Calculated properties

| Crystal | System | Method | Remark | Energy of the initial state relative to the neutral dangling bond alone, H2 in the gas and an electron at the conduction edge of Si0.75Ge0.25 [eV] |
|---|---|---|---|---|
| a Si dangling bond (backed by three Si) near the interface of SiO2 on Si0.75Ge0.25(001) strained to Si | 0.8 Å into the Si0.75Ge0.25 from interface 2, total charge -1, reaction: Si-H + H in a bond of the channel → bare Si + H2 | HSE | one path at one site in one model; the bonds that change differ from those named; the reactants have a lower arrangement; this method missed its lab check | 0.10 |